Compound, Case, Functional, Remark, "ΔE from the pre-impact slab and free projectile to the relaxed slab and everything that left it, at rest [eV]"
"bare Si(100), with buckled dimers (p(2×2))", "one impact of a neutral 50 eV Ar atom, incident along the normal, on a line that passes 1.79 Å from Si at the top and 0.84 Å from Si 1.4 Å below the top, slab at 0 K", RPBE on r²SCAN geometries, "not checked against measurements; one trajectory, not a mean", 8.88
"HfO₂(1̄11) (monoclinic, fluorinated, 18.3 F/nm²)", "one impact of a neutral 15 eV Ar atom, incident along the normal, aimed at a point 0.1 Å from the highest Hf atom, on a line that passes 0.54 Å from F 1.8 Å above the top and 0.10 Å from Hf at the top, slab at 0 K", RPBE on r²SCAN geometries, "not checked against measurements; one trajectory, not a mean", 1.01